When the (015) intermetallic PdPt$_4$ surface in No. 71 is calculated with r2SCAN meta-GGA, the surface energy is 1.65 J/m2. We ran r2SCAN+rVV10 on the (20-3) intermetallic La$_3$Ni$_4$Al$_7$ surface in No. 12 (non-spin-polarized) and found that its surface energy is 1.35 J/m2. When the (010) facet of hafnium gallium germanide (HfGaGe) in No. 63 is calculated with r2SCAN+rVV10, the surface energy is 1.41 J/m2. We ran r2SCAN meta-GGA on the (10-11) surface of HfBe5 in P6/mmm and found that its surface energy is 2.84 J/m2. When the (120) Cu$_2$MgSiS$_4$ surface in No. 31 is calculated with r2SCAN meta-GGA, the surface energy is 0.35 J/m2. We ran r2SCAN+rVV10 on the (10-14) trigonal GST-147 surface and found that its surface energy is 0.38 J/m2. We ran r2SCAN meta-GGA on the (210) surface of Ta8Sn in I4/mmm and found that its surface energy is 2.29 J/m2. We ran r2SCAN meta-GGA on the (110) surface of ZnInGeAs3 in I-42d and found that its surface energy is 0.63 J/m2.